r²SCAN run on PtAl2 (Fm-3m), fluorite-type structure, in compression along [111], other stresses relaxed (remark: not checked against measurements; approximate; only a few wavevectors were tested) finished: true stress at the onset of the first instability (soft phonon mode) = 10.3 GPa, compressive engineering strain at first instability = 7.0 %
r²SCAN run on tungsten carbide (WC) (P-6m2), WC-type structure, in shear on (0001) along [2-1-10], other stresses relaxed (remark: not checked against measurements; approximate; only a few wavevectors were tested) finished: Cauchy stress at the first lattice instability (elastic type) = 42.0 GPa, critical engineering shear strain γ_c for the first lattice instability = 16.9 %
r²SCAN run on RuSi (Pm-3m), under a constant hydrostatic tension of 2 GPa, in tension along [111], other stresses relaxed, stress and strain counted from the hydrostatic state (remark: not checked against measurements; approximate; only a few wavevectors were tested) finished: true stress at the onset of the first instability (soft phonon mode) = 13.0 GPa, critical engineering tensile strain ε_c for the first lattice instability = 7.3 %